Simulation summary

[r2SCAN] B6Co12Ho (R-3m): density of electronic states at εF = 0.59 per eV per atom
[r2SCAN] Co2TaV (P4/mmm): density of electronic states at εF = 0.47 per eV per atom
[r2SCAN] BiCaGa2 (P4/mmm): density of electronic states at εF = 0.42 per eV per atom
[r2SCAN] Al2V3 (C2/c): density of electronic states at εF = 0.78 per eV per atom